Computed values

formula	space group	functional	interband part of Im ε(ω) at a photon energy of 0.5 eV	interband part of Im ε(ω) at a photon energy of 0.75 eV	interband part of Im ε(ω) at a photon energy of 1 eV	interband part of Im ε(ω) at a photon energy of 1.25 eV	interband part of Im ε(ω) at a photon energy of 1.5 eV	interband part of Im ε(ω) at a photon energy of 2 eV
Y4Mg3Rh2	P2/m	DFT (r2SCAN)	80	47	30	24	22	16